With r2SCAN meta-GGA, we obtain for a Ga atom (bonded to 4 O at 1.85 to 1.92 Å) in amorphous InGaZnO_x (In/Ga/Zn molar ratio 1/3/2) (pristine, quenched model 8) (remark: such values missed their lab check; a learned potential made the glass) a ⁷¹Ga quadrupole coupling constant (C_Q) of -16.5 MHz and a ηQ of 0.87. Calculations on In on Au's site in AuAl2 (Fm-3m) (rich limits set by the pure elements or spontaneous vacancies, ignoring other compounds) with optB86b-vdW on r2SCAN geometries (remark: not checked against measurements) yield a defect formation energy of dissolved In, Au-rich chemical potentials, bulk In reference of 2.29 eV and a defect formation energy of dissolved In, Al-rich chemical potentials, bulk In reference of 0.97 eV. Calculations on an ordered monolayer of the alkyne C10H18 (R-C≡CH → RCC* + ½ H2, R = octyl) on bare (111)-oriented rhodium surface with BEEF-vdW on rev-vdW-DF2 geometries (remark: this kind of calculation missed its lab check) yield a packing density with the lowest energy per molecule among 4.02, 4.6 and 5.36 of 5.36 molecules/nm². With CCSD(T)//ωB97X-D3(BJ), we obtain for the gas-phase dissociative ionization e⁻ + TaF4(SMe) → TaF3(SMe) + F⁺ + 2 e⁻ (remark: not checked against measurements) a thermodynamic energy threshold E_thr at 0 K of 23.31 eV.